According to ωB97M-V//r2SCAN+rVV10, the etch step (*Si)GeH(OH)2 + H2O(g) → *SiH + GeH(OH)3(g) (H2O breaking the last Ge-Si back bond) on Si(111) with one H on each top Si atom (1.15 nm² slab cell) (remark: r2SCAN+rVV10 missed its lab check on barriers) has an activation barrier (from the adsorbed state) of 1.90 eV, a transition-state energy (relative to the separated reactants) of 1.52 eV and a reverse barrier (from the adsorbed products) of 1.64 eV.